Q: What does DFT-LDA give for calcite-type VBO3?
A: The calculated band gap E_g is 0.00 eV.

In experiments on GaS (P63/mmc), a = 3.59, c = 15.44 Å (α, hexagonal).
Q: What does revTPSS give for beta-GaS (P63/mmc) (remark: it relaxed far from the starting structure)?
A: The unit-cell edge length a is 3.586 angstrom and the cell parameter along the c axis is 19.180 angstrom.